Simulation summary

α-cristobalite SiO2(101) with 4.9 single silanols per nm², surface O atom (bonded to Si, and to Hf of the adsorbate; 0.1 Å above the adsorbate-free surface's top heavy atom) beside reacted Hf(NEtMe)4 (turned into C12H34HfN4 (with H2 from the slab, on O)), coverage 0.61 per nm² by HSE06 ΔSCF on r2SCAN+rVV10 geometries (remark: its lab check passed, but had no case like this; other products may be lower) => O 1s XPS binding energy referred to the vacuum level of the surface before adsorption and calibrated to a single measured peak 536.96 eV, O 1s CLS relative to the substrate component -0.99 eV